Simulation summary

r2SCAN predicts that Al-site Co at the coincidence interface of RuAl(110) on O-terminated α-quartz SiO₂(0001) (solute occupying an Al site 0.5 Å from the interface plane, one per 1.26 nm², surface cells matched 10:6, rotated by 0°, SiO₂ strained 1.1% and -1%) (remark: not checked against measurements; an idealized interface, with no sites tried inside the SiO2; the partner has distorted; the host has moments that may be an artifact; the interface was relaxed in a higher electronic state) has a segregation energy from a substitutional site in bulk RuAl (negative if bound) of 0.18 eV. PBEsol predicts that W replacing Ru at the Σ9 (221) symmetric tilt boundary about [11̄0] in CsCl-type RuAl (one impurity atom per 0.80 nm²) (remark: not checked against measurements) has a segregation energy from a substitutional site in bulk RuAl (negative if bound) (most stable site) of -1.04 eV.